According to r2SCAN+rVV10, a Cl atom (bonded to Zr; one of 2 alike) of intact adsorbed ZrCl4 on monoclinic HfO2(001) after fluorination, with 7.6 F atoms/nm² in bridge sites (coverage 0.95 per nm²) (remark: one of several forms of this termination; the surface is metastable, as it has a lower form) has a bonded Cl–Zr distance of 2.34 Å and a height relative to the topmost heavy atom of the surface before adsorption of 3.1 Å. According to r2SCAN+rVV10, a Cl atom (bonded to Zr; accepting 2 H bonds from O; one of 4 alike) of intact adsorbed ZrCl4 on β-Si3N4(0001) with 6.0 OH and 6.0 NH per nm² (coverage 0.67 per nm²) (remark: the surface is metastable, as it has a lower form; a bond of the surface opens) has a bonded Cl–Zr distance of 2.53 Å, a shortest d(H···A) of the accepted O–H···A hydrogen bonds of 2.13 Å and a height relative to the topmost heavy atom of the surface before adsorption of 1.8 Å.